DFT results

* AgTl₂CrCl₆ [C2/m, #12], (010) facet, d_slab = 13.8 Å: PBEsol CBM depth below vacuum 5.19 eV
* Rh₅Co [P3̄m1, #164]: HSE06 density of states within about 0.2 eV of the Fermi energy 0.738 states/eV per atom, spin polarization near the Fermi level -12.95 %, largest single-site spin moment (m_max) 2.330 Bohr magnetons
* Rb₄GaI₅ [I4, #79], (100) facet, d_slab = 16.9 Å: PBEsol specific surface energy 0.11 J/m2
* NiCu₂Sn₄ [R3̄m, #166], (101̄1) facet, d_slab = 10.8 Å: HSE06 calculated VBM–CBM gap 0.00 eV
* Sc₂Ge₃S₃Te₃ [R3m, #160], P_S defect (site 3 of 3), 16.7% P-doped: LDA density of states within about 0.4 eV of the Fermi energy 0.299 states/eV per atom
* 3C-SiC [F-43m], Br substituting for C, 6.25% Br: r2SCAN (remark: doubtful) net spin magnetisation per cell 0.218 Bohr magnetons, largest single-site spin moment (m_max) 0.003 Bohr magnetons
* Cu4O3 [I41/amd], Ge substituting for Cu (4-fold site), 1 in 16: PBEsol (remark: doubtful: it relaxed to a cell whose proportions differ from the given one's by over 8%) energy of substitution -0.90 eV
* HgGaAlS₃Se [P1, #1]: mTASK hole effective mass mh* harmonically averaged over directions 0.559 m_0
* Fe4ZnGa [C2/m], (100) surface, 10.5 Å film: HISS (remark: doubtful: it includes the strain energy of another functional's geometry) specific surface energy 1.69 J/m2
* Ca3EuBi2Sb4 [Cm]: PET-OMat-S (machine-learned potential) largest normal-mode wavenumber at the simulation cell's Brillouin-zone center 168.4 cm-1, alloy formation enthalpy from the Immm parent compounds Ca₂BiSb₂ and Eu₂BiSb₂ 3.901 meV atom⁻¹
* ZnHfN₂ [R3̄m, #166], (112̄0) facet, d_slab = 13.2 Å: r2SCAN nearest-neighbor distance averaged over all atoms 1.881 angstrom, film thickness measured between the outermost atomic centers 11.81 angstrom, separation of the closest pair of atoms 1.806 angstrom
* VSnPtS₆ [Cm, #8]: rVV10 atomic volume 20.4 Å³ per atom
* TaMoSe₄ [Cm, #8], two-dimensional crystal, 2-layer: rev-vdW-DF2 density of states within about 0.2 eV of the Fermi energy 0.228 states/eV per atom
* ScNiAl₄ [P2₁/m, #11], (110) facet, d_slab = 11.4 Å: r2SCAN+rVV10 work function Φ 4.15 eV
* Sc4AlInSi4 [P4/m]: HSE06 density of states within about 0.4 eV of the Fermi energy 0.278 states/eV per atom
* Ba₂SbSnP [P2₁/m, #11], (010) facet, d_slab = 9.2 Å: MS-PBEl (remark: doubtful: it includes the strain energy of another functional's geometry) specific surface energy 0.39 J/m2